Y6ZnTe2 (P-62m), neutral Y vacancy (11-fold site), 27-atom cell, from the pure elements
functional: r2SCAN+SOC
E_f: 1.5 eV

ScIn₂AlN₄ (Amm2), neutral Inᵢ center, 32-atom cell, from the pure elements
functional: DFT-PBEsol
E_f: 5.1 eV

TiTaV₂O₆ (R3), neutral vanadium on the Ti site, 40-atom cell, from the pure elements
functional: DFT-PBEsol
remark: doubtful
E_f: 1.7 eV

Sc₅Pd₄Si₆ (C2/m), neutral V_{Si} center (next to 2 Pd, 6 Sc and 1 Si), 30-atom cell, from the pure elements
functional: DFT-r2SCAN
E_f: 3.1 eV

ZrPdNiSn (F4̄3m), neutral Ni_{Sn} center, 32-atom cell, from the pure elements
functional: DFT-PBEsol
E_f: 1.3 eV

RbSnCl₂I (P1̄), neutral V_{Cl} center, 30-atom cell, from the pure elements
functional: PET-OMat-S (machine-learned potential)
E_f: 2.8 eV

CeCo₃B₂ (P6/mmm), neutral V_{Co} center, 36-atom cell, from the pure elements
functional: DFT-PBEsol
E_f: 2.7 eV

Hf₂Co₃Si₄ (P2₁/c), neutral V_{Hf} center, 36-atom cell, from the pure elements
functional: DFT-r2SCAN
E_f: 3.8 eV

TiMoSn (I4/mmm), neutral Mo-on-Ti antisite, 30-atom cell, from the pure elements
functional: DFT-HSE06
remark: doubtful: it includes the strain energy of another functional's geometry
E_f: 0.9 eV

TaNi₂Al₃ (P4/mmm), neutral Alᵢ center, 24-atom cell, from the pure elements
functional: r2SCAN+rVV10
remark: doubtful: a label or description may not fit the structure that was computed
E_f: 5.7 eV

AgRhSnS₄ (Imma), neutral S_{Rh} center, 28-atom cell, from the pure elements
functional: PET-OMAD-S (machine-learned potential)
E_f: 3.1 eV

Sr₂AgCu₃P₄ (P4̄m2), neutral V_{Cu} center (5-fold site), 30-atom cell, from the pure elements
functional: DFT-PBEsol
E_f: 1.2 eV

VB₃ (C2/m), neutral Vac_{B} center (3-fold site), 24-atom cell, V-rich
functional: DFT-HSE06
remark: doubtful: it includes the strain energy of another functional's geometry
E_f: 2.0 eV

RuPt₂Ni₂Al₅ (P4mm), neutral V_{Ni} center (14-fold site), 40-atom cell, from the pure elements
functional: PET-OMat-S (machine-learned potential)
E_f: 1.3 eV

KVS₂O₈ (R3̄), neutral Vac_{S} center, 36-atom cell, from the pure elements
functional: r2SCAN+D3(BJ)
remark: doubtful
E_f: 6.4 eV

AgCu₆In (P6̄m2), neutral V_{Cu} center (site 2 of 2), 24-atom cell, from the pure elements
functional: DFT-HSE06
remark: doubtful: it includes the strain energy of another functional's geometry
E_f: 0.7 eV